First-principles data

Calculations on Ti2CaSrO6 [Pmc21] (gap: HSE06, wavelength: 589, thickness: 500) with r2SCAN+rVV10 with independent particles and HSE06's gap, where absorption reaches 1 per μm (remark: by direct transitions alone, 0.22 eV above the indirect gap) yield an optical absorption edge taken at α = 1 μm⁻¹ of 4.09 eV.